Computed values

harmonic transition-state theory on optB88-vdW//rev-vdW-DF2 run on reaction Mo(acac)* → Mo(CH3C(O)CC(CH3)O)* + H* on Mo(110), acac: acetylacetonate (remark: the same calculation in rev-vdW-DF2 missed its lab check on barriers) finished: log10 of the forward rate constant in s⁻¹ (200 °C) = 8.0, log10 of the forward rate constant in s⁻¹ (300 °C) = 8.9, log10 of the forward rate constant in s⁻¹ (400 °C) = 9.6, log10 of the backward rate constant in s⁻¹ (300 °C, per site at unit coverages) = 4.4
harmonic transition-state theory on r²SCAN+rVV10//rev-vdW-DF2 run on *HCHO → *CH₂ + *O on CoSi₂(111) (Si-terminated) (remark: the same calculation in rev-vdW-DF2 missed its lab check on barriers) finished: log10 of the forward rate constant in s⁻¹ (200 °C) = 7.9, log10 of the forward rate constant in s⁻¹ (300 °C) = 8.8, log10 of the forward rate constant in s⁻¹ (400 °C) = 9.5, log10 of the backward rate constant in s⁻¹ (300 °C, per site at unit coverages) = 3.7, log10 of the reaction probability per collision from the gas (300 °C) = 0.0
harmonic transition-state theory on RPBE//rev-vdW-DF2 run on the reaction Ir(cyclo[C(CHCH3)CHCHCHCH])(chd)* → Ir(chd)* + cyclo[C(CHCH3)CHCHCHCH]* on Ir(211), chd: 1,3-cyclohexadiene (remark: an earlier saddle may be higher; no saddle, and the path may rise further) finished: log10 of the forward rate constant in s⁻¹ (200 °C) = 10.4, log10 of the forward rate constant in s⁻¹ (300 °C) = 10.8, log10 of the forward rate constant in s⁻¹ (400 °C) = 11.1, log10 of the backward rate constant in s⁻¹ (300 °C, per site at unit coverages) = 4.7
harmonic transition-state theory on r²SCAN+rVV10//rev-vdW-DF2 run on CH₂C* dissociation to CHC* + H* on the Ti₅Si₃(0001) surface exposing both Si and Ti (remark: the same calculation in rev-vdW-DF2 missed its lab check on barriers; run without spin, with rev-vdW-DF2's change with spin added; the program warned about an electronic state) finished: log10 of the forward rate constant in s⁻¹ (200 °C) = 10.2, log10 of the forward rate constant in s⁻¹ (300 °C) = 10.6, log10 of the forward rate constant in s⁻¹ (400 °C) = 10.9, log10 of the backward rate constant in s⁻¹ (300 °C, per site at unit coverages) = -5.9
harmonic transition-state theory on RPBE//rev-vdW-DF2 run on reaction Ru(CH2CHCHCH)(PhEt)* → Ru(PhEt)* + CH2CHCHCH* on Ru(0001), PhEt: ethylbenzene finished: log10 of the forward rate constant in s⁻¹ (200 °C) = 11.7, log10 of the forward rate constant in s⁻¹ (300 °C) = 11.9, log10 of the forward rate constant in s⁻¹ (400 °C) = 12.1, log10 of the backward rate constant in s⁻¹ (300 °C, per site at unit coverages) = 7.3
harmonic transition-state theory on RPBE//rev-vdW-DF2 run on dissociation of adsorbed SiF₃I into adsorbed SiF₃ and an adsorbed I atom on Ni-terminated δ-Ni₂Si(100) (axes b < a < c) (remark: DFT didn't follow the whole path) finished: log10 of the forward rate constant in s⁻¹ (200 °C) = 7.6, log10 of the forward rate constant in s⁻¹ (300 °C) = 8.4, log10 of the forward rate constant in s⁻¹ (400 °C) = 9.0, log10 of the backward rate constant in s⁻¹ (300 °C, per site at unit coverages) = -2.7, log10 of the reaction probability per collision from the gas (300 °C) = -7.5
harmonic transition-state theory on r²SCAN+rVV10//rev-vdW-DF2 run on TaI₂(a) + H(a) → TaI(a) + HI(a) on TaSi₂(101̄2) (Si-terminated) (remark: the same calculation in rev-vdW-DF2 missed its lab check on barriers; the surface itself rearranges) finished: log10 of the forward rate constant in s⁻¹ (200 °C, per site at unit coverages) = -4.6, log10 of the forward rate constant in s⁻¹ (300 °C, per site at unit coverages) = -1.5, log10 of the forward rate constant in s⁻¹ (400 °C, per site at unit coverages) = 0.7
harmonic transition-state theory on optB88-vdW//rev-vdW-DF2 run on the reaction SiI3CH3* → SiI2CH3* + I* on Cu(111) (remark: the same calculation in rev-vdW-DF2 missed its lab check on barriers) finished: log10 of the forward rate constant in s⁻¹ (200 °C) = 12.5, log10 of the forward rate constant in s⁻¹ (300 °C) = 12.6, log10 of the forward rate constant in s⁻¹ (400 °C) = 12.7, log10 of the backward rate constant in s⁻¹ (300 °C, per site at unit coverages) = 7.3, log10 of the reaction probability per collision from the gas (300 °C) = 0.0
harmonic transition-state theory on r²SCAN+rVV10//rev-vdW-DF2 run on NiSi(111), Ni/Si-terminated: cyclo[C(CH₂CH₃)(SiI₃)CHCHCHCH]* → cyclo[C(CH₂CH₃)(SiI₂)CHCHCHCH]* + I* (remark: the same calculation in rev-vdW-DF2 missed its lab check on barriers; the barrier may be too low, as DFT didn't follow the whole path) finished: log10 of the forward rate constant in s⁻¹ (200 °C) = 5.7, log10 of the forward rate constant in s⁻¹ (300 °C) = 7.1, log10 of the forward rate constant in s⁻¹ (400 °C) = 8.1, log10 of the backward rate constant in s⁻¹ (300 °C, per site at unit coverages) = -10.0, log10 of the reaction probability per collision from the gas (300 °C) = 0.0
harmonic transition-state theory on RPBE//rev-vdW-DF2 run on dissociation of adsorbed Ni(CH₂CHCH₂) into adsorbed Ni(CH₂CHCH) and H on Al/Ni-terminated NiAl(110) with 12.8 preadsorbed Al atoms per nm², cell cross-section 0.94 nm^2 (remark: the barrier may be too high, as the path starts above the reactants' lowest state; the surface itself rearranges; the barrier may be too low, as DFT didn't follow the whole path) finished: log10 of the forward rate constant in s⁻¹ (200 °C) = -10.6, log10 of the forward rate constant in s⁻¹ (300 °C) = -6.7, log10 of the forward rate constant in s⁻¹ (400 °C) = -3.9, log10 of the backward rate constant in s⁻¹ (300 °C, per site at unit coverages) = 3.5
harmonic transition-state theory on r²SCAN+rVV10//rev-vdW-DF2 run on the reaction Ti(CH3CH(CH3)O)2* + H* → Ti(CH3CH(CH3)O)* + CH3CH(CH3)OH* on Al-terminated Al3Ti(110) (remark: the same calculation in rev-vdW-DF2 missed its lab check on barriers; may include the slab's own magnetism; the saddle is only one stage's, and another may be higher; DFT didn't follow the whole path) finished: log10 of the forward rate constant in s⁻¹ (200 °C, per site at unit coverages) = -11.2, log10 of the forward rate constant in s⁻¹ (300 °C, per site at unit coverages) = -6.9, log10 of the forward rate constant in s⁻¹ (400 °C, per site at unit coverages) = -3.9
harmonic transition-state theory on rev-vdW-DF2 run on decomposition of the OH adsorbate to H and O adatoms on mixed Al/Sc-terminated Al₃Sc(111) (remark: this method missed its lab check on barriers) finished: log10 of the forward rate constant in s⁻¹ (200 °C) = 4.9, log10 of the forward rate constant in s⁻¹ (300 °C) = 6.3, log10 of the forward rate constant in s⁻¹ (400 °C) = 7.3, log10 of the backward rate constant in s⁻¹ (300 °C, per site at unit coverages) = -4.1
harmonic transition-state theory on RPBE//rev-vdW-DF2 run on reaction TiCl₄* + SiCl₃* → TiCl₃* + SiCl₄* on the Si-terminated C54-TiSi₂(111) surface (remark: further bonds break past the saddle) finished: log10 of the forward rate constant in s⁻¹ (200 °C, per site at unit coverages) = 4.0, log10 of the forward rate constant in s⁻¹ (300 °C, per site at unit coverages) = 5.5, log10 of the forward rate constant in s⁻¹ (400 °C, per site at unit coverages) = 6.7, log10 of the backward rate constant in s⁻¹ (300 °C, per site at unit coverages) = 3.6
harmonic transition-state theory on RPBE//rev-vdW-DF2 run on Ta(CH₃O)₂(NH₃)(ads) → Ta(CH₃O)₂(ads) + NH₃(ads) on ε-TaN(101̄1) (N termination) (remark: the barrier may be too low, as DFT didn't follow the whole path) finished: log10 of the forward rate constant in s⁻¹ (200 °C) = 8.8, log10 of the forward rate constant in s⁻¹ (300 °C) = 9.6, log10 of the forward rate constant in s⁻¹ (400 °C) = 10.2, log10 of the backward rate constant in s⁻¹ (300 °C, per site at unit coverages) = 2.4
harmonic transition-state theory on RPBE//rev-vdW-DF2 run on *RhCl₃ → *RhCl₂ + *Cl over Rh(211) (remark: it probably has a faster way to split) finished: log10 of the forward rate constant in s⁻¹ (200 °C) = 11.7, log10 of the forward rate constant in s⁻¹ (300 °C) = 11.9, log10 of the forward rate constant in s⁻¹ (400 °C) = 11.9, log10 of the backward rate constant in s⁻¹ (300 °C, per site at unit coverages) = 6.4, log10 of the reaction probability per collision from the gas (300 °C) = 0.0
harmonic transition-state theory on rev-vdW-DF2 run on decomposition step of surface-bound cyclic CH₂CH₂CH₂CHCH to cyclic CH₂CH₂CHCHCH plus adsorbed H on Co(0001) (remark: this method missed its lab check on barriers) finished: log10 of the forward rate constant in s⁻¹ (200 °C) = 9.8, log10 of the forward rate constant in s⁻¹ (300 °C) = 10.4, log10 of the forward rate constant in s⁻¹ (400 °C) = 10.8, log10 of the backward rate constant in s⁻¹ (300 °C, per site at unit coverages) = 8.6, log10 of the reaction probability per collision from the gas (300 °C) = 0.0
harmonic transition-state theory on r²SCAN+rVV10//rev-vdW-DF2 run on the reaction Si2H6* → 2 SiH3* on Si-terminated tetragonal MoSi2(112) (remark: the same calculation in rev-vdW-DF2 missed its lab check on barriers; DFT didn't follow the whole path) finished: log10 of the forward rate constant in s⁻¹ (200 °C) = 6.5, log10 of the forward rate constant in s⁻¹ (300 °C) = 7.4, log10 of the forward rate constant in s⁻¹ (400 °C) = 8.1, log10 of the backward rate constant in s⁻¹ (300 °C, per site at unit coverages) = -5.2, log10 of the reaction probability per collision from the gas (300 °C) = -4.6
harmonic transition-state theory on RPBE//rev-vdW-DF2 run on reaction TiCpCl3* → Ti(cyclo[CCHCHCHCH])Cl3* + H* on Al-terminated γ-TiAl(110) (remark: may include the slab's own magnetism) finished: log10 of the forward rate constant in s⁻¹ (200 °C) = -4.1, log10 of the forward rate constant in s⁻¹ (300 °C) = -1.3, log10 of the forward rate constant in s⁻¹ (400 °C) = 0.8, log10 of the backward rate constant in s⁻¹ (300 °C, per site at unit coverages) = -0.9, log10 of the reaction probability per collision from the gas (300 °C) = -16.6
harmonic transition-state theory on RPBE//rev-vdW-DF2 run on the reaction CH2OH* → CHOH* + H* on Co/Si-terminated CoSi(100) finished: log10 of the forward rate constant in s⁻¹ (200 °C) = 9.3, log10 of the forward rate constant in s⁻¹ (300 °C) = 10.0, log10 of the forward rate constant in s⁻¹ (400 °C) = 10.6, log10 of the backward rate constant in s⁻¹ (300 °C, per site at unit coverages) = 11.7
harmonic transition-state theory on r²SCAN+rVV10//rev-vdW-DF2 run on Ti(NH)Br₂* + H* → Ti(NH)Br* + HBr* on TiN(100) (N/Ti termination) (remark: the same calculation in rev-vdW-DF2 missed its lab check on barriers; freeing the products takes more than this barrier; only an estimate, as no saddle converged; a reactant or product has no intact minimum) finished: log10 of the forward rate constant in s⁻¹ (200 °C, per site at unit coverages) = -13.2, log10 of the forward rate constant in s⁻¹ (300 °C, per site at unit coverages) = -8.6, log10 of the forward rate constant in s⁻¹ (400 °C, per site at unit coverages) = -5.3
harmonic transition-state theory on optB88-vdW//rev-vdW-DF2 run on step RhCl(PF₃)₂(ad) + Al(ad) → Rh(PF₃)₂(ad) + AlCl(ad) on the Al/Rh termination of RhAl(110) (remark: the same calculation in rev-vdW-DF2 missed its lab check on barriers) finished: log10 of the forward rate constant in s⁻¹ (200 °C, per site at unit coverages) = 11.3, log10 of the forward rate constant in s⁻¹ (300 °C, per site at unit coverages) = 11.5, log10 of the forward rate constant in s⁻¹ (400 °C, per site at unit coverages) = 11.7, log10 of the backward rate constant in s⁻¹ (300 °C, per site at unit coverages) = -3.4
harmonic transition-state theory on optB88-vdW//rev-vdW-DF2 run on the reaction NH2* + O* → NH* + OH* on Ni(111) (remark: the same calculation in rev-vdW-DF2 missed its lab check on barriers) finished: log10 of the forward rate constant in s⁻¹ (200 °C, per site at unit coverages) = 3.4, log10 of the forward rate constant in s⁻¹ (300 °C, per site at unit coverages) = 5.1, log10 of the forward rate constant in s⁻¹ (400 °C, per site at unit coverages) = 6.3, log10 of the backward rate constant in s⁻¹ (300 °C, per site at unit coverages) = 3.6
harmonic transition-state theory on r²SCAN+rVV10//rev-vdW-DF2 run on Nb(CH₃O)₂* → Nb(CH₃O)* + CH₃O* on Si-terminated NbSi₂(101̄2) (remark: the same calculation in rev-vdW-DF2 missed its lab check on barriers; the saddle has no imaginary mode on a rigid slab) finished: log10 of the forward rate constant in s⁻¹ (200 °C) = 11.4, log10 of the forward rate constant in s⁻¹ (300 °C) = 11.7, log10 of the forward rate constant in s⁻¹ (400 °C) = 11.8, log10 of the backward rate constant in s⁻¹ (300 °C, per site at unit coverages) = 8.2
harmonic transition-state theory on RPBE//rev-vdW-DF2 run on elementary step CH₃CH₂OH* + Cl* → CH₃CH₂O* + HCl* on W(110) (remark: a lower path, on which other bonds change too, may exist) finished: log10 of the forward rate constant in s⁻¹ (200 °C, per site at unit coverages) = 2.1, log10 of the forward rate constant in s⁻¹ (300 °C, per site at unit coverages) = 4.2, log10 of the forward rate constant in s⁻¹ (400 °C, per site at unit coverages) = 5.7, log10 of the backward rate constant in s⁻¹ (300 °C, per site at unit coverages) = 10.6